We ran PBEsol on HSE06 geometries on a Nb substitutional on Hf in m-HfO₂ (charge 0, spin 1/2, about C1 symmetry, nucleus: Hf with 7 O at 2.04 to 2.24 Å, 3.41 Å from the atom with the most spin) (remark: hardly checked against measurements for such a metal; the isotropic part lacks core polarization) and found that its isotropic component of the ¹⁷⁷Hf hyperfine tensor is 25.2 MHz and its ¹⁷⁷Hf anisotropic hyperfine parameter b (A∥ = a + 2b) is 0.52 MHz.